First-principles data

Within GGA-PBE, PtCaSi₃ (space group No. 107) is found to have a formation energy of -0.7 eV per atom.
lutetium oxychloride (LuOCl) (space group No. 166) was studied in r2SCAN+D4, where its net magnetic moment equals 0.0 μB per atom.
Within GGA-PBE, Zn₂RbSb₂ (space group No. 139) is found to have a formation energy of -0.3 eV per atom.
Within r2SCAN+U, Co₅O₈ (space group No. 44) is found to have a formation energy of -1.1 eV per atom.
Within r2SCAN+rVV10, CsMgAsO4·6H2O (space group F-43m) is found to have a net magnetic moment of 0.0 μB per atom.
Within GGA-PBE, silver(II) oxide (AgO) (space group No. 131) (non-spin-polarized) is found to have a shear modulus of 12 GPa and a Young's modulus of 36 GPa.
Within r2SCAN+rVV10, PaOF₃ (space group No. 63) is found to have a formation energy of -4.0 eV per atom.
Within r²SCAN, Bi₂FeLu₆ (space group No. 189) is found to have a formation energy of -0.4 eV per atom.
Within r2SCAN+rVV10, Cs3Bi2Br9 (space group Cm) is found to have a net magnetic moment of 0.0 μB per atom.
dysprosium iodide (DyI₃) (space group No. 148) was studied in HSE (remark: 4f levels left out), where its calculated least direct gap equals 3.94 eV.
Within r²SCAN, LiCo3Rh4 (space group P4/mmm) is found to have a volume of 13 Å³ per atom.
Li2GaAlTe4 (space group I-4) was studied in r2SCAN+rVV10, where its density equals 4.36 g/cm³, its energy above competing phases equals 1 meV/atom and its cohesive energy equals 3.27 eV/atom.
Within r²SCAN, K2CoO3 (space group C2/m) is found to have a largest atomic moment of 2.75 μB, a magnetisation of 0.00 T and a lead of parallel spins over the best other order of -396.1 meV per magnetic atom.
Ni₂ThP₂ (space group No. 62) was studied in r²SCAN, where its formation energy equals -1.1 eV per atom.
quaternary Heusler AlCoFeTi was studied in r²SCAN, where its density equals 6.59 g/cm³, its energy above competing phases equals -19 meV/atom and its cohesive energy equals 4.88 eV/atom.
Within DD-RSH-CAM with spin-orbit coupling, Cs₂PSe₅ (space group No. 2) is found to have a calculated excess of the least direct gap over the band gap by DD-RSH-CAM of 0.12 eV.